We ran r2SCAN on a Ga atom (bonded to 4 O; 3.53 Å from the defect) at an O vacancy holding one H (charge -1; as H on metal; the missing O was bonded to 3 Ga; nearest metals Ga at 1.5 Å, Ga at 2.0 Å, Zn at 2.7 Å, Ga at 2.8 Å and Zn at 3.4 Å) in amorphous GaZnO_x (Ga/Zn = 2/1) (remark: not checked against measurements; a learned potential made the glass; metals trap two of the electrons; without the cell's charged background, about 0.2 eV higher per unit of positive charge; with the core hole its sign may differ) and found that its initial-state Ga 1s binding-energy shift (relative to its element's mean in the defect-free film) is -0.42 eV and its initial-state Ga 1s binding-energy shift (relative to the same atom without the defect) is -0.20 eV.